Simulation summary

r2SCAN on HSE06 geometries predicts that the $\mathrm{Mn_{Ga}}$–$\mathrm{N_{i}}$ center in gallium nitride (GaN) (charge 0, spin 5/2, about C1 symmetry, nucleus: Ga with 4 N at 1.91 to 1.96 Å, 3.38 Å from the atom with the most spin) (remark: a state with opposed spins is lower; not HSE06's ground state; the isotropic part lacks core polarization; in a test radical the isotropic part was over 25% off the all-electron value) has a Fermi contact term for ⁶⁹Ga of 40.1 MHz and a Ga-69 dipolar hyperfine constant A$_{dip}$ (A∥ = A$_{iso}$ + 2A_dip) of 4.72 MHz.

r2SCAN on HSE06 geometries predicts that the $\mathrm{Be_{Ga}}$–$\mathrm{In_{Ga}}$ center in monoclinic gallium oxide (charge +1, spin 1, on the Ga site with 4 O at a mean 1.84 Å and the Ga site with 6 O at a mean 2.00 Å, about C1 symmetry, nucleus: Ga with 6 O at 1.91 to 2.11 Å, 4.19 Å from the atom with the most spin) (remark: the isotropic part lacks core polarization; in a test radical the isotropic part was over 25% off the all-electron value) has a Fermi contact term for ⁶⁹Ga of -16.9 MHz and a Ga-69 dipolar hyperfine constant A$_{dip}$ (A∥ = A$_{iso}$ + 2A_dip) of -0.29 MHz.